DFT results

Within PBE+D3(BJ), Nb2SnWS4Se4 [Pmm2] (remark: doubtful: the cell and its end members may not have kept one structure) is found to have an alloy formation enthalpy from the Pmm2 parent compounds NbWS2Se2 and NbSnS2Se2 of 61.29 meV per atom.